Calculated properties

Task: estimate the DFT-r2SCAN result for NaNCO (R3m) (+1% biaxial strain in the (0001) plane).
Answer: lattice strain perpendicular to the (0001) planes -0.475 %

Task: estimate the DFT-PBEsol result for ZnSiN2 (R-3m, No. 166) ((0001)-plane biaxial strain: +0.8%).
Answer: lattice strain perpendicular to the (0001) planes -0.320 %

Q: What does DFT-r2SCAN give for lonsdaleite Si ((0001)-plane biaxial strain: +1%)?
A: The lattice strain perpendicular to the (0001) planes is -0.296 %.

Q: What does DFT-PBEsol give for YAlN2 (P3m1, No. 156) ((0001)-plane biaxial strain: +2%)?
A: The lattice strain perpendicular to the (0001) planes is -2.355 %.